hydrogen interstitial close to the amorphous SiO2/amorphous InGaZnO4 interface (5.7 Å into the amorphous SiO2 from interface 1, bonded to 1 O at charge +1, bonded to 1 Si at charge -1) was studied in r2SCAN (remark: one site in one model; a metastable level in HSE06; includes a wider rearrangement of the stack; its depth differs with its charge; the same calculation in HSE06 missed its lab check), where its thermodynamic charge-state transition energy (0/-1) measured from the valence band top of amorphous InGaZnO4 equals 1.35 eV.
Within r2SCAN, an O vacancy with added S near the interface of amorphous Al2O3 on amorphous InGaZnO4 (1.5 Å into the amorphous InGaZnO4 from interface 1) (remark: one site in one model; the glass itself may hold the carrier; the same calculation in HSE06 missed its lab check) is found to have a thermodynamic charge-state transition energy (+2/0) measured from the valence band top of amorphous InGaZnO4 of 0.94 eV.